First-principles data

EuRu4Sb12 (Im-3, No. 204) | r2SCAN+D4 | spin magnetic moment μS on the europium atom: 6.87 Bohr magnetons
EuCdGeS4 (Ama2) | vdW-DF2 | spin magnetic moment μS on the europium atom: 6.78 Bohr magnetons
rock-salt EuSe | r2SCAN | spin magnetic moment μS on the europium atom: 6.79 Bohr magnetons [observed: ordered moment 6.96 μB (NaCl type, for Eu, extrapolated to 0 K)]
perovskite EuO3Ti (Pm-3m, No. 221) | PBEsol | spin magnetic moment μS on the europium atom: 6.58 Bohr magnetons
Eu (Im-3m, No. 229) | rVV10 | spin magnetic moment μS on the europium atom: 6.97 Bohr magnetons [observed: Eu (bcc, Im-3m): ordered moment 5.9 μB (for Eu, neutron diffraction)]
EuGeKS4 (P21, No. 4) | r2SCAN+D3 | spin magnetic moment μS on the europium atom: 6.35 Bohr magnetons
Eu3S4 (I-43d, No. 220) | LAK | spin magnetic moment μS on the europium atom: 6.48 Bohr magnetons
EuK2Se5Si (P21/c, No. 14) | LDA | spin magnetic moment μS on the europium atom: 6.71 Bohr magnetons